Calculated properties

Q: What does LAK give for molybdenum substituting for tantalum (Mo(Ta)) (site 3 of 3) in TaNbN2 (space group P3m1) (16.7% Mo)?
A: The density of states within about 0.4 eV of the Fermi level is 0.214 states/eV per atom.

Q: What does PBE give for a neutral hydrogen interstitial (H(i)) in alpha-cristobalite GeO2 (space group P41212) (24-atom cell, Ge-rich)?
A: The formation energy is 1.17 eV.

Task: estimate the PBEsol result for W2Si3Ge (space group Amm2).
Answer: density of states within about 0.4 eV of the Fermi level 0.160 states/eV per atom

Q: What does PBEsol give for Cd substituting for In (next to 12 In) in AuAg4In3 (space group P-6m2) (1 in 12)?
A: The substitution energy is -0.01 eV.

Task: estimate the PBEsol result for the Ge4Si3C (010) surface (space group Cm) (5.6 Å film) (remark: doubtful: the cells may differ in a second way, such as a distortion that only some of them made, so their differences needn't come from the stated change).
Answer: surface energy 0.86 J/m²

Task: estimate the PBEsol result for InAlSb2 (space group R3m).
Answer: lattice constant a 4.485 Å, lattice constant c 21.96 Å, density 5.018 g/cm³, mean distance to the nearest neighbour 2.706 Å and shortest distance between two atoms 2.664 Å

Task: estimate the PBE result for CaAl2Si2 (space group P-3m1).
Answer: density of states within about 0.2 eV of the Fermi level 0.136 states/eV per atom

Task: estimate the PBEsol+D3(BJ) result for the (11-20) surface of NaBiF4 (space group R-3m) (8.2 Å film).
Answer: surface energy 0.60 J/m²